r2SCAN+rVV10 run on single Ru adatom on the Cu(111) surface alloy with 25 at.% Pb in the outermost layer (remark: this method missed its lab check on metal adatoms; functionals disagree on its spin; the added element's arrangement is assumed; one such structure, met by chance) finished: E_ads (free-atom reference) after it has entered or rearranged the surface = -5.353 eV
r2SCAN+rVV10 run on single Mo adatom at an Bi-substituted close-packed step of Mo(110), with every second edge atom replaced by Bi (remark: this method missed its lab check on metal adatoms; the slab's magnetism may be an artefact; the added element's arrangement is assumed; one such structure, met by chance) finished: E_ads (free-atom reference) after it has entered or rearranged the surface = -5.832 eV
r2SCAN+rVV10 run on Ir adatom on Cu(2 ML)/Ir(111), pseudomorphic (remark: this method missed its lab check on metal adatoms; the program warned about an electronic state; the added element's arrangement is assumed; one such structure, met by chance) finished: E_ads (free-atom reference) after it has entered or rearranged the surface = -6.278 eV
DFT-PBEsol run on single Ru adatom at a square-microfaceted A step of Ru(0001) whose edge has In in every third site (remark: the same calculation in r2SCAN+rVV10 missed its lab check on metal adatoms; the added element's arrangement is assumed; one such structure, met by chance) finished: E_ads (free-atom reference) after it has entered or rearranged the surface = -7.687 eV
DFT-PBEsol run on one adsorbed Rh atom at a B-type step (triangular microfacet) of Rh(111) with an alternating Rh–Sb step edge (remark: the same calculation in r2SCAN+rVV10 missed its lab check on metal adatoms; the added element's arrangement is assumed; one such structure, met by chance) finished: E_ads (free-atom reference) after it has entered or rearranged the surface = -6.574 eV
r2SCAN+rVV10 run on single Mo adatom on the W(110) surface alloy with 25 at.% Ge in the outermost layer (remark: this method missed its lab check on metal adatoms; the added element's arrangement is assumed; one such structure, met by chance) finished: E_ads (free-atom reference) after it has entered or rearranged the surface = -6.533 eV